Simulation summary

- Ti₄N₅ (No. 87), compare: mixture: PBEsol against the same mixture relaxed again formation energy with respect to competing phases (PBEsol) 68 meV per atom
- CdInAsS (R3m), compare: mixture: PBEsol against the same mixture relaxed again formation energy with respect to competing phases (PBEsol) 21 meV per atom
- potassium lithium sulfate (No. 33), compare: mixture: PBEsol against the same mixture relaxed again formation energy with respect to competing phases (PBEsol) -5 meV per atom